Simulation summary

Na2ZnSiO4 (space group Pc); PBE; net magnetization 0.0 Bohr magnetons per atom
La3Al (space group Cmcm); PBE; net magnetization 0.0 Bohr magnetons per atom
LiCdI3 (space group P3m1); HSE06+D3; net magnetization 0.0 Bohr magnetons per atom
Na2MnCl6 (space group R3); r2SCAN+U; net magnetization 0.3 Bohr magnetons per atom
NbBe2H9 (space group P-6); r2SCAN; net magnetization 0.0 Bohr magnetons per atom
Ni3VS4 (space group P-43m); r2SCAN; net magnetization 0.4 Bohr magnetons per atom
Ta5NiSi2 (space group I4/mcm); r2SCAN; net magnetization 0.0 Bohr magnetons per atom
Cs2LiLuF6 (space group P-3m1); HSE06; net magnetization 0.0 Bohr magnetons per atom
L12 TaCo3; PBEsol; net magnetization 0.0 Bohr magnetons per atom
Pb2MgF6 (space group P-3m1); r2SCAN+rVV10; net magnetization 0.0 Bohr magnetons per atom
HfPt (space group Pnma); r2SCAN; net magnetization 0.0 Bohr magnetons per atom
Rh4Cu2P3 (space group P-3m1); r2SCAN; net magnetization 0.0 Bohr magnetons per atom